Simulation summary

## an O vacancy near the interface of monoclinic HfO2(001) on amorphous SiO2, 0.5 Å into the monoclinic HfO2 from interface 2
r²SCAN results
remark: one site in one model; the same calculation in HSE06 missed its lab check
0/-1 transition energy with respect to the valence-band top of monoclinic HfO2: 4.37 eV